[DFT (r2SCAN)] P2Si2W (P63/mmc, no. 194), (10-12) surface plane: γ_surf = 1.46 J m-2
[r2SCAN+rVV10] Ag2SeTe2 (R-3m, no. 166): formation energy from the elements = -0.01 eV/atom
[HSEsol] NbOsSb (F-43m): atomic volume = 19.2 A^3/atom
[a search for surface states (r2SCAN)] B1 zinc oxide: theoretical intrusion of empty surface bands into the bulk gap = 0.06 eV, theoretical band gap narrowing due to occupied surface states = 0.07 eV, theoretical combined extension of occupied and unoccupied surface states into the gap = 0.14 eV
[DFT (r2SCAN)] AlTcTi2 (P4/mmm, no. 123), (110) surface plane: work function = 4.63 eV
[r2SCAN+rVV10] Cs2ZnSnSe4 (C2/c): average surface energy γ_avg of the Wulff particle = 0.30 J m-2, proportion of the equilibrium particle surface occupied by the dominant facet type = 25 %, particle flatness (Wulff model) = 1.36, elongation of the crystal's equilibrium form = 1.04, Wulff shape sphericity Ψ = 0.91, formation energy of a 5 nm nanoparticle = -0.970 eV/atom
[hybrid DFT (HSE06)] I2Mo3Te6Zr (P63/mmc, no. 194): theoretical min. direct gap = 0.82 eV
[DFT (r2SCAN)] hafnium trifluoride (HfF3) (Pnma, no. 62): elastic shear modulus = 56 GPa, Young's modulus = 143 GPa